Nb2Mo2O11 [Cm], (110) surface
functional: r²SCAN
γ_surf: 0.75 J m-2

Al11As7Te6 [F-43m], (100) facet
functional: r²SCAN
remark: may be polar
γ_surf: 0.80 J m-2

antifluorite Na2O, (331) facet
functional: r²SCAN
γ_surf: 0.59 J m-2

Tl2Pm3Ca3ON [R3m], (10-14) facet
functional: r2SCAN+rVV10
γ_surf: 1.31 J m-2